Calculated properties

When trigonal BiITe (#156) is calculated with r2SCAN+D3, the density is 6.64 g/cm³ and the energy above competing phases is -32 meV/atom. When BiITe (P3m1) is measured, the density is 6.91 g/cm³.
When tetragonal CsCuF4 (#123) is calculated with DFT (r2SCAN), the density is 4.79 g/cm³, the energy above competing phases is -21 meV/atom and the cohesive energy is 3.55 eV/atom.